First-principles data

At the HSE06 ΔSCF on r2SCAN+rVV10 geometries level, a C atom (bonded to H and 2 C; one of 2 alike) of intact adsorbed MgCp2 on bare GaAs (110) substrate (surface concentration Γ = 0.74 nm⁻²) (remark: not checked against measurements; partly dissociated, with a bond stretched by over 18%) shows a ΔEB(C 1s) relative to C bound to H, 2 C and Mg in the free Mg(C5H5)2 molecule of -1.16 eV.

At the TASK level, a near-interface oxygen interstitial in a-HfO₂/ML-MoS₂ (0.1 Å into the monolayer MoS2 from interface 2, bonded to 3 Hf at charge +2, bonded to 3 Hf at charge -2) (remark: one site in one model; one charge is only metastable; includes a wider rearrangement of the stack; the defect moves or rebonds away from this site; its depth differs with its charge; the same calculation in HSE06 missed its lab check) shows a thermodynamic charge transition level ε(0/-1) relative to the valence band maximum of monolayer MoS₂ of 2.71 eV and a thermodynamic charge transition level ε(0/-2) relative to the valence band maximum of monolayer MoS₂ of 1.88 eV.

At the ωB97M-V/SMD//B3LYP-D4 level, the aqueous cleavage of the Ge-Ge bond of GeH3-GeH3 (a cluster model of germanium) by HF with H3O⁺ (adduct-free direct pathway, 1 M etchant as a preformed complex, 3 added explicit waters) (remark: this method missed its lab check) shows a Gibbs free energy of the reactant complex relative to the separated reactants at 25 °C of 30.7 kJ mol⁻¹ and a product-complex free energy at 25 °C, referenced to the free reactants of 14.3 kJ mol⁻¹.

At the hybrid DFT (HSE06) level, a Ga vacancy near the interface of Al2O3 on Ga-terminated GaAs(001) (0.1 Å into the GaAs from interface 1, the upper cation-terminated (001) face of GaAs against Al2O3, at a site bonded to 2 As + 3 O) (remark: one site in one model; a metastable level; includes a wider rearrangement of the stack; the defect moves or rebonds away from this site; not converged with the cell's size; this method missed its lab check) shows a trap energy ET − EV for the +1/0 transition, with respect to the GaAs valence band of 0.47 eV, an EC − Et (+1/0, GaAs) of 0.78 eV, an ε(+1/0) − E_VBM, a-Al₂O₃ of 3.24 eV and a (+1/0) charge transition level below the CBM of amorphous Al₂O₃ of 2.20 eV.

At the LAK on r2SCAN geometries level, an O atom (bonded to 4 In; 3.48 Å from the defect) at interstitial H (charge +1; as a hydroxyl; nearest metals Zn at 2.4 Å, Zn at 2.6 Å, In at 2.7 Å, In at 2.9 Å and In at 2.9 Å) in a-In-Zn-O (cation ratio In:Zn = 2:1) (remark: such values missed their lab check; a learned potential made the glass) shows a C_Q(¹⁷O) of 1.98 MHz.

At the hybrid DFT (HSE06) level, Ca_Mo in alpha-MoTe₂ (atoms exchanged with reservoirs of the pure elements) (remark: a lower state may be missing; a hybrid suits this metal reservoir poorly; not checked against measurements) shows a defect formation energy at the valence band maximum (q = -3) of 3.41 eV.

At the DFT (r2SCAN) level, Cᵢ diffusion in ZrB₂ (P6/mmm) (via a kick-out step in which C replaces a lattice B atom) (remark: not checked against measurements) shows a classical energy barrier to three-dimensional migration (no ZPE) of 2.53 eV and a ZPE-corrected migration barrier for 3D diffusion of 2.47 eV.

According to transition-state theory on PBEsol with r2SCAN+rVV10's prefactor, an isolated Co adatom on Al(110) (remark: the same calculation in r2SCAN+rVV10 missed its lab check on barriers; the adatom is metastable, as it's lower once it enters or rearranges the surface; the prefactor is assumed, and may be tenfold off) has a site-exchange rate per path with a top-layer atom, 25 °C of 840000 s⁻¹, a site-exchange rate per path with a top-layer atom, 100 °C of 2e+07 s⁻¹, a site-exchange rate per path with a top-layer atom, 250 °C of 7.6e+08 s⁻¹ and a site-exchange rate per path with a top-layer atom, 400 °C of 5.7e+09 s⁻¹.

At the G0W0@ωB97X-D3(BJ)//ωB97X-D3(BJ) level, gaseous WH6 (name: tungsten hexahydride) (remark: not checked against measurements) shows a binding energy of occupied level 1 counted down from the HOMO, degenerate levels counted once of 11.0 eV, a binding energy of occupied level 2 counted down from the HOMO, degenerate levels counted once of 11.8 eV, a binding energy of occupied level 3 counted down from the HOMO, degenerate levels counted once of 12.1 eV and a binding energy of occupied level 4 counted down from the HOMO, degenerate levels counted once of 14.8 eV.

According to DFT (r2SCAN), Ta₅N₆ (P6₃/mcm) has a lattice parameter a of 5.192 angstrom and a c-axis length of 10.434 angstrom. Measurements on Ta5N6 (P63/mcm) find a = 5.213, c = 10.426 Å (hexagonal).

At the HISS level, N_S in zinc-blende ZnS (F-43m) (total magnetic moment 1 μB for q = 0 and 0 μB for q = -1) (remark: such values missed their lab check) shows a structural relaxation energy of the q = -1 state from the atomic positions of the q = 0 state of 2.06 eV.

At the RPBE//rev-vdW-DF2 level, the reaction Al(N(CH3)2)(Me-amd)* → Al(N(CH3)2)* + Me-amd* on Al-terminated NiAl(100) (Me-amd: N,N'-dimethylacetamidinate) (remark: this method puts whole depositions too far uphill) shows a ΔE of reaction with adsorbates at infinite separation of -0.42 eV.

At the DFT (r2SCAN) level, planar-constrained hexagonal h-GaN with 37.5% of the cations replaced by Zn and 12.5% by W (zero stress, one Ga₂₄Zn₁₈W₆N₄₈ special quasirandom structure (SQS)) (remark: not checked against measurements; an electronic state is unsure) shows a lattice parameter a of 3.353 angstrom and a unit-cell parameter c of 4.781 angstrom.

According to r2SCAN+rVV10, one O atom on free-standing pristine monolayer 1H-WSe2 (remark: barely checked against measurements; a lower site may be missing) has an adsorption energy at the most favorable site (isolated-atom reference, positive if exothermic) of 3.08 eV and an E_ads(½ O₂) at the deepest site of -0.28 eV.

According to DFT (r2SCAN), O trapped at a vacancy of Nb in NbB2 (P6/mmm) (O next to 2 B) (remark: the real crystal is probably full of vacancies, unlike this ideal one) has a nearest O–B separation of 1.44 angstrom, a d(O–nearest occupied ideal B site) of 1.37 angstrom and a shortest O–V_Nb distance of 1.4 angstrom.

At the r2SCAN+rVV10 level, the etch step *Al + *NH2 + HCl(g) → *Al-Cl + NH3(g) (HCl turning NH2 into NH3; once the site has reacted with 1 HCl) on slab of AlN(10-10) with one NH₂ adsorbed at each top-layer Al site and one H at each top-layer N site (0.93 nm² slab model) (remark: not checked against measurements; includes the relief of any strain from the step before; no saddle was found) shows an E_act (adsorbed reactants → TS) of 3.01 eV.

According to HISS, Os_Ti in tetragonal TiSrO₃ (I4/mcm) (total magnetic moment 1 μB for q = -1 and 0 μB for q = -2) (remark: depends on the cell's size; may include a distortion of the host itself) has a generalised configuration coordinate offset ΔQ between the -1 and -2 charge states of 1.62 amu^½ Å and a maximum atomic displacement between charge states -1 and -2 of 0.07 angstrom.

According to r2SCAN+rVV10, the reaction Si-O + NH3 → Si-NH2 + H-O of one molecule with one Si-O bond in Hf₂Si₂O₅N₂ glass (at one 1.61 Å bond picked for a low product, with the attacked Si bonded to 3 O and 1 N, and the leaving O to 1 Si and 1 Hf at an angle of 97° to the bond, with the molecule beside it, before it reacts) (remark: a learned potential made the glass; other bonds change too) has an attacked-Si Bader charge of 3.20 e, a net atomic charge of the leaving O from Bader analysis of -1.49 e, an AIM charge on the nitrogen atom from the reactant molecule of -1.41 e and a net Bader charge on the transferring H of 0.44 e.

According to transition-state theory on rev-vdW-DF2//r2SCAN+rVV10, the reaction O-H* + SbI3 → O-SbI2* + HI (first ligand exchange) on α-cristobalite SiO2(101) with 4.9 single silanols per nm² (1.63 nm² cell) (remark: r2SCAN+rVV10 missed its lab check on barriers; a higher saddle may lie on the way; the products lie above the transition state) has a log10(rate/s⁻¹) per free site from the gas at 1 Torr, 100 °C of -2.6, a log10(rate/s⁻¹) per free site from the gas at 1 Torr, 200 °C of -2.2, a log10(rate/s⁻¹) per free site from the gas at 1 Torr, 300 °C of -2.0, a log10(rate/s⁻¹) per free site from the gas at 1 Torr, 400 °C of -1.8, a log10 of the surface reaction rate constant in s⁻¹, starting from the adsorbed state, at 100 °C of 1.9 and a log10 of the surface reaction rate constant in s⁻¹, starting from the adsorbed state, at 200 °C of 4.0.

At the DFT (r2SCAN) level, tungsten diffusion by exchange with a vacancy in ZrSi₂ (Cmcm) (on Zr's site, paired with a Zr vacancy, axes c < a < b) shows a QB(W, TS) from Bader charge analysis of 0.07 e, a local magnetic moment on W in the transition state of 0 Bohr magnetons, a relaxation volume ΔV_rel at the transition state of 0.3 Å³ and a nearest tungsten-silicon distance at the transition state of 2.38 angstrom.

At the B3LYP-D4/C-PCM level, the fourth transition state in the aqueous cleavage of the Ti-O bond of Ti(OSiH3)2(OH)-OSiH3 (a cluster model of a silicate of Ti) by H2O2 (keeping its O-O bond) (3 further explicit waters, etchant at 1 mol/L, a path on which the metal first binds the new group; at this point: H transfer) shows a r(Ti–O_leaving) of 1.856 angstrom and a magnitude of the imaginary wavenumber of 526 cm^-1.

According to DFT (r2SCAN), the 13 non-hydroxyl O atoms (those within 4 Å of the defect) at interstitial H (charge -1; as a hydroxyl; nearest metals Zn at 2.4 Å, Ga at 2.4 Å, Zn at 2.4 Å, Zn at 2.6 Å and Ga at 3.2 Å) in a-Ga-Zn-O (cation ratio Ga:Zn = 1:1) (remark: not checked against measurements; a learned potential made the glass; metals trap two of the electrons; includes a lasting rearrangement of the glass; without the cell's charged background, about 0.2 eV higher per unit of positive charge) has a mean O 1s binding energy shift in the initial-state approximation, relative to the same atoms without the defect of -0.26 eV.

According to PBEsol on r2SCAN+rVV10 geometries, a vacuum-separated HfO₂ (001) slab containing 6 cation layers and constructed from the monoclinic structure (space group P21/c) (p(2×1), clean surfaces, 1 substitutional Be at Hf sites with 1 O vacancy per 53 Å² cell, dopants in the surface cation layer) (remark: not checked against measurements) has an E_sol per Be (wurtzite BeO → monoclinic HfO₂) of 0.456 eV per Be and a change in vacuum-level discontinuity on dopant incorporation (surface near the dopants minus remote surface) of -0.20 eV.

At the r2SCAN+rVV10 level, one Ne atom in amorphous GeS2 (at one cell's bottleneck, centred 2.69 Å from the nearest atom of the undisturbed glass, closest contact Ne to S 2.78 Å, at the transition state) (remark: a learned potential made the glass; the top is approximate, as no saddle converged) shows a Bader charge on Ne of -0.04 e, a maximum atomic displacement of the glass of 0.36 angstrom and a deformation energy of the glass of 0.06 eV.

According to binary-encounter-Bethe (BEB) theory on Hartree-Fock orbitals with an ωB97M-V threshold, gaseous SeHEt (name: ethylhydridoselenium) (remark: this method missed its lab check) has a maximum total ionisation cross section by electron impact of 10.2 Å².

According to DFT (r2SCAN), wurtzite ZnO with Cd on 25% of the cation sites ((0001) film at -1% biaxial strain, one quasi-random Zn36Cd12O48 cell, uniform polarization reversal through the layered hexagonal structure) (remark: the same calculation in r2SCAN+rVV10 missed its lab check; real films switch at far lower fields) has an intrinsic switching field from the maximum slope of the energy path, forward of 36.0 MV/cm and an intrinsic coercive field from the maximum slope of the switching path, backward of 34.9 MV/cm.

According to DD-PBE0 on HSE06 geometries, an Al_Hf-Y_Zr pair in ZrHfO₄ (Pc) (polar orthorhombic phase, Hf and Zr in alternate (001) planes, charge -1, spin 1/2, about C1 symmetry, nucleus: Zr with 7 O at 2.00 to 2.31 Å, 3.2 Å from the atom with the most spin) (remark: this charge is never the stable one) has a ⁹¹Zr quadrupole coupling constant CQ of 46.0 MHz and a spin-up minus spin-down electron count in the atom's Voronoi cell of -0.003 electrons.

At the r2SCAN-D4//ωB97X-D3(BJ) level, the reactant complex of the gas-phase ligand exchange MoH2(EtCp)2 + Zn(C2H5)2 → MoH(C2H5)(EtCp)2 + ZnH(C2H5) (multiplicity = 1) (remark: not checked against measurements) shows a H(298 K) − ΣH(free reactants, 298 K) of -48.4 kJ mol⁻¹.

According to DFT (r2SCAN), a Si_Al-Si_Al pair in θ-Al₂O₃ (C2/m) (global-minimum configuration found for each charge state) (remark: not checked against measurements) has a lowest principal value of the elastic dipole tensor for q = -2, EF = E_VBM (positive = expansive) of 11.6 eV, an elastic dipole tensor, middle principal component, q = -2, EF at VBM, positive if the defect expands the lattice of 11.8 eV and a P1 in the -2 charge state for EF = Ev (elastic dipole principal values ordered P1 ≥ P2 ≥ P3, positive for dilatation of the crystal) of 37.7 eV.

According to hybrid DFT (HSE06), Bi on La's site in hexagonal La2O3 (P-3m1) (net spin 0 μB at charge +2 and 1 μB at charge +1) (remark: one charge is never the lowest (negative U); such values missed their lab check) has a structural relaxation energy of the q = +2 state from the atomic positions of the q = +1 state of 1.96 eV and a structural relaxation energy of the q = +1 state from the atomic positions of the q = +2 state of 1.50 eV.

At the optB88-vdW on rev-vdW-DF2 geometries level, an ordered monolayer of the amine C18H39N (R-NH2 → RNH2*, R = octadecyl) on (110) face of bare copper (3.72 molecules/nm², 1 per cell) (remark: not checked against measurements; a thicker slab binds a little more weakly) shows a SAM formation energy per molecule vs the unfunctionalized surface and gas-phase precursor (negative if exothermic) of -2.84 eV.

At the r2SCAN on HSE06 geometries level, Cu_Ge in rutile GeO₂ (charge 0, spin 3/2, about Cs symmetry, nucleus: O with 2 Ge at 1.97 to 2.02 Å and 1 Cu at 1.98 Å, 1.98 Å from the atom with the most spin) (remark: in a test radical the isotropic part was over 25% off the all-electron value) shows a ¹⁷O hyperfine coupling (Axx + Ayy + Azz)/3 of -35.4 MHz and a ¹⁷O anisotropic HFCC A_aniso (A∥ = A_iso + 2A_aniso) of -18.4 MHz.